First-principles data

orthorhombic Ta-Nb-Pt compound Ta₃NbPt₅ (Imm2, No. 44) by r2SCAN meta-GGA → average bond length from Nb to its 12 closest atoms 2.873 Å
orthorhombic Ta-Nb-V-Ni compound TaNbV₂Ni₁₂ (Fmm2, No. 42) by r2SCAN meta-GGA → average bond length from Nb to its 12 closest atoms 2.558 Å
monoclinic Zr-Nb-Ir compound ZrNbIr₁₀ (C2/m, No. 12) by r2SCAN meta-GGA → average bond length from Nb to its 12 closest atoms 2.755 Å, average bond length from Zr to its 12 closest atoms 2.778 Å
orthorhombic Ti-Nb-Co-Al compound TiNb₅Co₁₆Al₂ (Fmmm, No. 69) by DFT (PBEsol) → average bond length from Nb to its 12 closest atoms 2.568 Å